Computed values

r2SCAN meta-GGA gives melt-quenched amorphous Cu-Zr-Ni-B (29 at.% Zr, 16 at.% Ni and 11 at.% B, balance Cu) (remark: a learned potential made the glass) a density of 7.689 g/cm^3, an average coordination number of 11.6, an avg. bond length of 2.680 Å and an E_form of -0.158 eV/atom. r2SCAN+rVV10 predicts that glassy hafnium silicon aluminum yttrium oxide (Si/(Hf+Si+Al+Y) = 0.34, Al/(Hf+Si+Al+Y) = 0.11, Y/(Hf+Si+Al+Y) = 0.1) (remark: a learned potential made the glass) has a density of 6.009 g/cm^3, an E of 110 GPa, a cation coordination number (mean) of 5.28, an avg. bond length of 1.977 Å and an E_form of -3.41 eV/atom.